crystal, symmetry, functional, remark, electron band mass [mₑ]
As1 Rh2 Sb1 Ti2, P4̄m2, HSE06, doubtful, 0.63
Ca2 Cs1 K1 P2, P4mm, r2SCAN, -, 0.32
Mg5 S1 Te4, I4̄m2, PBEsol+D3(BJ), -, 0.20
Ba3As6N8O6, P-3, PBEsol, -, 0.41
Mg1 S1 Se1 Te2 Zn3, Pm, HLE17, -, 0.19
BaSiS3, C2/m, r2SCAN, -, 0.74
Br1 Sb1 Sr2, P4/mmm, r2SCAN, -, 0.18
B3 N1 P2, P3m1, HSE06, -, 0.48
Cd4 O3 Se1, P4̄3m, AK13, -, 0.13
Cs4BeAs2, R-3m, PBEsol, -, 0.29
Be2 Li2 P1 Sb1, P4mm, PBEsol+D3, doubtful, 0.31
Ag2 Al1 B1 Se2 Te2, C2, PBEsol, -, 0.13
Al1 Na1 S2, P3̄m1, r2SCAN, -, 0.49
Ga2AlB2P5, Cm, r2SCAN, -, 0.33
PbGe2Br6, C2/m, optB88-vdW, -, 0.40
Cd2 Hg1 Mg1 Te4, Pm, GLLB-SC, -, 0.08
Bi2 S2 Se1, R3̄m, rev-vdW-DF2, -, 0.16
Cd3 In3 P3 S2 Se1, Cm, HISS, -, 0.13
As2 In7 P5, R3m, SCAN+rVV10, -, 0.04
Ga1 In2 O6 Y1, P6̄m2, PBEsol, -, 0.21
lanthanum scandate, P2₁/m, r2SCAN, -, 0.77
Ge1 Pb5 Te6, C2/m, PBEsol, doubtful, 0.12
Cs3K3BrCl2I3, Cm, LDA, -, 0.34
Ba1 Br5 Cl1 Pb2, Cm, PBEsol+D3(BJ), -, 0.76
Ga2 O7 Si2, C2/m, PBEsol, -, 0.37
Ac3 H3 Li1 Na2 Sb3, R32, PBEsol, -, 0.27
As1 Mg4 N6 P1, Cm, LDA, -, 0.34
Ag3 Na1 Se4 Ti1, P4̄3m, SCAN, doubtful, 1.74
aluminium vanadate, C2/m, LDA+U, doubtful, 3.74
Ca5As7P, Cm, PBEsol, -, 0.40
As3 Be1 Ge2 Mg1 P1, P1, r2SCAN, doubtful, 0.22
Al3 P4 Tl1, P3m1, LDA, -, 0.38